Computed values

- ScHf3C2Te2 (P3m1): WC near-Fermi-level density of states (DOS, window half-width ≈ 0.2 eV) 0.318 states/eV per atom
- tetragonal Ti4Mo (I4/m, tetragonal), +0.5% [100] uniaxial strain: r²SCAN near-Fermi-level density of states (DOS, window half-width ≈ 0.2 eV) 1.482 states/eV per atom, strain energy per atom -0.141 meV/atom, uniaxial normal stress (compression negative) 0.008 GPa
- monoclinic Ir2NiCu2Al5 (Cm, monoclinic), +3% (010) biaxial strain, out-of-plane dimension fixed: HSE12s near-Fermi-level density of states (DOS, window half-width ≈ 0.2 eV) 0.290 states/eV per atom
- TaIr6Ni2 (C2/m): GGA-PBEsol near-Fermi-level density of states (DOS, window half-width ≈ 0.2 eV) 1.057 states/eV per atom
- Ca3Ag2Ga (P4/mmm), +2% biaxial strain in the (100) plane, other dimensions held: DFT-LDA near-Fermi-level density of states (DOS, window half-width ≈ 0.2 eV) 0.621 states/eV per atom
- GdVO3 (Pm-3m), on the lattice of PrVO3: r²SCAN near-Fermi-level density of states (DOS, window half-width ≈ 0.2 eV) 1.535 states/eV per atom, spin polarisation near the Fermi level -19.48 %
- hexagonal Ru2Si (P6_3/mmc, hexagonal): WC near-Fermi-level density of states (DOS, window half-width ≈ 0.2 eV) 1.336 states/eV per atom
- TaCr5 (Cmmm): HISS near-Fermi-level density of states (DOS, window half-width ≈ 0.2 eV) 0.402 states/eV per atom
- rhombohedral Rh4Ga3Ge (R3, rhombohedral): DFT-LDA near-Fermi-level density of states (DOS, window half-width ≈ 0.2 eV) 0.557 states/eV per atom
- WRh2Al (P4/mmm), -1% biaxial strain in the (100) plane: HSE near-Fermi-level density of states (DOS, window half-width ≈ 0.2 eV) 0.199 states/eV per atom, avg. Fermi velocity v_F 8.888 10⁵ m/s, strain energy per atom 5.421 meV/atom, mean in-plane stress (negative in compression) -6.298 GPa
- tetragonal Sc3Au2Ga (P4/mmm, tetragonal): rev-vdW-DF2 near-Fermi-level density of states (DOS, window half-width ≈ 0.2 eV) 0.685 states/eV per atom
- tetragonal FeCo5Mg2 (I4/mmm, tetragonal): GGA-PBEsol near-Fermi-level density of states (DOS, window half-width ≈ 0.2 eV) 0.690 states/eV per atom, spin polarisation near the Fermi level -43.73 %, largest on-site spin moment 2.535 μB, magnetocrystalline anisotropy energy (MAE, easy axis positive) -0.040 meV/atom, MAE per unit volume (positive for easy-axis anisotropy) -0.529 MJ/m³, orbital magnetic moment of the most magnetic element 0.047 μB
- hexagonal Sc3CoIn (P6_3/mmc, hexagonal), -1.6% [1-100] uniaxial strain: r²SCAN near-Fermi-level density of states (DOS, window half-width ≈ 0.2 eV) 0.867 states/eV per atom, strain energy per atom 1.407 meV/atom, uniaxial normal stress (compression negative) -1.323 GPa
- trigonal HfVS3Te (P3m1, trigonal): rev-vdW-DF2 near-Fermi-level density of states (DOS, window half-width ≈ 0.2 eV) 0.439 states/eV per atom, spin polarisation near the Fermi level 64.58 %, largest on-site spin moment 1.131 μB
- hexagonal TiS (P-6m2, hexagonal), (11-20) plane strained biaxially by +1.6%: GGA-PBEsol near-Fermi-level density of states (DOS, window half-width ≈ 0.2 eV) 0.173 states/eV per atom, avg. Fermi velocity v_F 2.121 10⁵ m/s, strain energy per atom 7.343 meV/atom, mean in-plane stress (negative in compression) 5.155 GPa
- orthorhombic Sc5AsTe4 (Immm, orthorhombic): SCAN+rVV10 near-Fermi-level density of states (DOS, window half-width ≈ 0.2 eV) 0.678 states/eV per atom
- tetragonal MgAu8 (I4/mmm, tetragonal), in the MgPt8 lattice: GGA-PBEsol near-Fermi-level density of states (DOS, window half-width ≈ 0.2 eV) 0.293 states/eV per atom
- orthorhombic NbWRu2Co2 (Imm2, orthorhombic): HSE near-Fermi-level density of states (DOS, window half-width ≈ 0.2 eV) 0.515 states/eV per atom, spin polarisation near the Fermi level 1.06 %, largest on-site spin moment 2.160 μB
- hexagonal BaNbB4 (P6/mmm, hexagonal): DFT-LDA near-Fermi-level density of states (DOS, window half-width ≈ 0.2 eV) 0.299 states/eV per atom
- trigonal Mo3Co4Sn2 (P-3m1, trigonal), +3.38% shear deformation between [1-100] and [0001]: HSE near-Fermi-level density of states (DOS, window half-width ≈ 0.2 eV) 0.381 states/eV per atom, spin polarisation near the Fermi level 32.83 %, largest on-site spin moment 1.856 μB, strain energy per atom 4.010 meV/atom, shearing stress (τ) 2.631 GPa
- rhombohedral Hf5Ga2Si3 (R-3m, rhombohedral): GGA-PBEsol near-Fermi-level density of states (DOS, window half-width ≈ 0.2 eV) 0.477 states/eV per atom
- monoclinic Ta2CoNiSi4 (Pm, monoclinic): HSE near-Fermi-level density of states (DOS, window half-width ≈ 0.2 eV) 0.301 states/eV per atom
- Sr2CdGeN (P21/m), -1% biaxial strain in the (001) plane: r2SCAN+D3(BJ) near-Fermi-level density of states (DOS, window half-width ≈ 0.2 eV) 0.432 states/eV per atom, strain energy per atom 1.700 meV/atom, mean in-plane stress (negative in compression) -1.086 GPa
- tetragonal TaAu5 (P4/mmm, tetragonal), +0.75% [100] uniaxial strain: LAK near-Fermi-level density of states (DOS, window half-width ≈ 0.2 eV) 0.402 states/eV per atom